barium copper plutonium oxide (Ba2CuPuO6) (space group I4/m, tetragonal)
functional: r2SCAN+U
theoretical E_g (with SOC): 1.03 eV

samarium bismuth sulfide (SmBi3S6) (space group P21/m, monoclinic)
functional: HSE06
remark: 4f levels left out
theoretical E_g (with SOC): 1.29 eV
theoretical spin-orbit-corrected direct band-gap energy: 1.47 eV

yttrium copper scandium telluride (YCu2ScTe4) (space group P2/m, monoclinic)
functional: GW (G0W0 from r2SCAN)
theoretical E_g (with SOC): 0.75 eV

potassium neodymium bismuth selenide (K3NdBi2Se6) (space group C2/m, monoclinic)
functional: HSE06
remark: 4f levels left out
theoretical E_g (with SOC): 2.00 eV
theoretical spin-orbit-corrected direct band-gap energy: 2.08 eV

thallium iridium fluoride (Tl2IrF6) (space group P-3m1, trigonal)
functional: r2SCAN
theoretical E_g (with SOC): 0.75 eV

thallium erbium indium bromide (TlErIn2Br6) (space group R3, rhombohedral)
functional: HSE06
remark: 4f levels left out
theoretical E_g (with SOC): 3.39 eV
theoretical spin-orbit-corrected direct band-gap energy: 3.45 eV

CuCoIrO6 (space group P31c)
functional: r2SCAN+U
theoretical E_g (with SOC): 0.09 eV

cesium lead dysprosium iodide (CsPbDyI6) (space group P312, trigonal)
functional: r2SCAN+rVV10
remark: 4f levels left out
theoretical E_g (with SOC): 2.70 eV
theoretical spin-orbit-corrected direct band-gap energy: 2.70 eV

rubidium lead thulium bromide (RbPbTmBr6) (space group P312, trigonal)
functional: HSE06
remark: 4f levels left out
theoretical E_g (with SOC): 3.95 eV
theoretical spin-orbit-corrected direct band-gap energy: 3.95 eV

potassium cerium hafnium sulfide (K2Ce2HfS6) (space group C2/m, monoclinic)
functional: r2SCAN+rVV10
theoretical E_g (with SOC): 0.53 eV

thallium samarium bismuth sulfide (Tl3SmBi2S6) (space group C2/m, monoclinic)
functional: HSE06
remark: 4f levels left out
theoretical E_g (with SOC): 1.20 eV
theoretical spin-orbit-corrected direct band-gap energy: 1.60 eV

PbGa2NpCl8 (space group P2/m)
functional: r2SCAN+rVV10
theoretical E_g (with SOC): 1.10 eV

cesium potassium iridium fluoride (CsKIrF6) (space group P312, trigonal)
functional: r2SCAN
theoretical E_g (with SOC): 0.83 eV

TlIrIO6 (space group P312, trigonal)
functional: r2SCAN
theoretical E_g (with SOC): 0.29 eV

MgxSn1−xO (x = 0.877) (space group Fm-3m, cubic), configurationally random alloy
functional: HSE06
remark: The cell didn't keep the structure that is given, since its atoms moved up to 1.1 Å from their sites and it was strained by 7%, so its values are those of a distorted form
theoretical E_g (with SOC): 2.34 eV

PrBi2O4I (space group P4/mmm, tetragonal)
functional: HSE06
remark: 4f levels left out
theoretical E_g (with SOC): 1.62 eV
theoretical spin-orbit-corrected direct band-gap energy: 1.83 eV